Calculations on C_N–S_N in c-boron nitride (charge 0, atom: C with 4 B at 1.54 to 1.56 Å, part of the defect) with HSE06 ΔSCF on r2SCAN geometries (remark: such values missed their lab check) yield a ΔE_B(C 1s) relative to C_N (q = -1) of 0.92 eV.